{"formula": "monoclinic Li3VF6", "xc": "r2SCAN+rVV10", "maximum spin magnetic moment on a single atom [μ_B]": 1.630}